{"formula": "BaBeAlI7", "sg": "#4", "xc": "HSE", "calculated smallest direct gap [eV]": 3.71, "calculated Eg (with SOC) [eV]": 3.59}
{"formula": "PdAuAl4", "sg": "#123", "xc": "r²SCAN", "mean atomic volume [Å³/atom]": 17.6}
{"formula": "Ti2CBr2", "sg": "#164", "xc": "r²SCAN+rVV10", "mean atomic volume [Å³/atom]": 17.1}
{"formula": "La2MgO4", "sg": "#64", "xc": "HSE", "calculated band gap Eg [eV]": 4.67}
{"formula": "Be2ZrN2", "sg": "#164", "xc": "r²SCAN+rVV10", "mean atomic volume [Å³/atom]": 8.5}
{"formula": "A15 Mo3Os", "sg": "Pm-3n", "xc": "isotropic Eliashberg theory in PBEsol", "superconducting Tc within the isotropic approximation to Eliashberg theory [K]": 15.9, "expt.": "superconducting temperature = 12.7 K (A15, highest reported, composition may deviate from 3:1)"}
{"formula": "Li4(CN2)S", "sg": "#123", "xc": "r²SCAN+rVV10", "mean atomic volume [Å³/atom]": 13.1}
{"formula": "stibioclaudetite (SbAsO3)", "xc": "r²SCAN+D4", "electron effective mass for density of states calculations [m_0]": 1.67, "minimum CB to CB+1 separation ΔE_min around the CBM [eV]": 0.08, "minimum directional electron effective mass [m_0]": 0.87, "electron effective mass in the heaviest direction [m_0]": 1.63, "vertical energy gap from the conduction band edge to the next band up [eV]": 0.29, "hole density-of-states effective mass [m_0]": 6.84}
{"formula": "SrMnSbF", "sg": "P4/nmm", "xc": "r²SCAN", "energy separation between the highest and second-highest valence bands at the VBM k-point [eV]": 0.00, "minimum CB to CB+1 separation ΔE_min around the CBM [eV]": 0.00, "minimum splitting between the top two valence bands near the VBM [eV]": 0.00}
{"formula": "tetragonal Na3SbS4", "xc": "r²SCAN", "calculated Kane energy EP of the lowest direct interband transition [eV]": 0.00}
{"formula": "LiCaHg", "sg": "#44", "xc": "GGA-PBEsol", "mass density [g/cm³]": 5.76, "density of states at the Fermi level [per eV per atom]": 0.66}
{"formula": "ZrBeSi", "sg": "#109", "xc": "GGA-PBEsol", "αK_T (PBEsol, 300 K) [MPa/K]": 3.04}
{"formula": "Cs6Te2ClF", "sg": "#225", "xc": "r²SCAN+rVV10", "mass density [g/cm³]": 4.17, "energy relative to competing phases [meV atom⁻¹]": 74, "energy of cohesion [eV atom⁻¹]": 2.94}
{"formula": "YAu3F6", "sg": "#162", "xc": "r²SCAN", "zero-frequency permittivity ε(0) used in polaron modelling": 7.8}
{"formula": "Mg2InAlTe4", "sg": "#121", "xc": "r²SCAN+rVV10", "mass density [g/cm³]": 4.55, "energy of cohesion [eV atom⁻¹]": 3.15}
{"formula": "K2Ba2Pt", "sg": "#156", "xc": "r²SCAN+rVV10", "width of the energy window where the principal components of Re ε differ in sign [eV]": 0.00, "chroma √(a*² + b*²)": 31, "L* value": 66, "CIELAB red–green component": 11, "color coordinate b*": 29, "lowest of the three principal plasma energies [eV]": 2.01}
{"formula": "NaSrCoH6", "sg": "#216", "xc": "r²SCAN", "mass density [g/cm³]": 3.09, "energy of cohesion [eV atom⁻¹]": 2.88}
{"formula": "Li2RhGa", "sg": "#216", "xc": "r²SCAN", "mass density [g/cm³]": 5.91, "energy of cohesion [eV atom⁻¹]": 3.35, "density of states at the Fermi level [per eV per atom]": 0.31}
{"formula": "LiIrIn2", "sg": "Fm-3m", "xc": "linear response in PBEsol", "electron-phonon mass enhancement parameter λ": 0.38}
{"formula": "La2CdSnO6", "sg": "#14", "xc": "r²SCAN", "bulk modulus [GPa]": 149}
{"formula": "Cs4CaF6", "sg": "#148", "xc": "r²SCAN", "mean atomic volume [Å³/atom]": 25.5}
{"formula": "AlB", "sg": "#194", "xc": "r²SCAN", "smallest unscreened plasma frequency for any polarisation direction [eV]": 9.39, "maximum plasma frequency over all directions [eV]": 10.26, "root-mean-square Fermi speed ⟨v_F²⟩^(1/2) [10⁵ m/s]": 13.80, "ρ0λ [10⁻¹⁶ Ω m²]": 7.6, "(ρλ)_min (best transport axis) [10⁻¹⁶ Ω m²]": 7.1, "product of bulk resistivity and mean free path along the least favourable axis [10⁻¹⁶ Ω m²]": 7.8}
{"formula": "Ca(SCN)2", "sg": "#12", "xc": "r²SCAN+rVV10", "net magnetic moment μ [Bohr magnetons per atom]": 0.00}
{"formula": "BaAg2S2", "sg": "#164", "xc": "r²SCAN", "electron effective mass for density of states calculations [m_0]": 0.22, "minimum directional electron effective mass [m_0]": 0.22, "electron effective mass in the heaviest direction [m_0]": 0.25, "vertical energy gap from the conduction band edge to the next band up [eV]": 1.76, "hole density-of-states effective mass [m_0]": 1.60, "lowest hole effective mass in any crystal direction [m_0]": 0.74}
{"formula": "CaBi2Br2", "sg": "#164", "xc": "r²SCAN", "net magnetic moment μ [Bohr magnetons per atom]": 0.00}
{"formula": "ScTe", "sg": "P63/mmc", "xc": "GGA-PBEsol", "temperature coefficient of the phonon-limited resistivity at 300 K [% per K]": 0.36}
{"formula": "DyOBr", "sg": "P4/nmm", "xc": "r²SCAN+D4", "εs": 12.0}
{"formula": "InSnBr3", "sg": "Cmcm", "xc": "r²SCAN+rVV10 with independent particles and HSE06's gap", "high-frequency dielectric constant ε∞ in the independent-particle approximation": 6.06, "variation of the optical absorption onset with polarisation [eV]": 0.36, "photovoltaic efficiency limit for an absorber thickness of 500 nm [%]": 10.7, "optical absorption coefficient α at 589 nm [per μm]": 0.00}
{"formula": "LaIr2Ga2", "sg": "#139", "xc": "GGA-PBE", "calculated band gap Eg [eV]": 0.00}
{"formula": "HgScAsI2", "sg": "R3m", "xc": "r²SCAN+rVV10", "ΔEf [eV atom⁻¹]": -0.74}
{"formula": "LiCrSe2", "sg": "#166", "xc": "r²SCAN", "mean atomic volume [Å³/atom]": 18.6}
{"formula": "Cr3O4", "sg": "I41/amd", "xc": "r²SCAN+U", "remark": "the magnetic order is undecided", "largest site-resolved magnetic moment [μ_B]": 3.02, "saturation magnetization [T]": 0.00}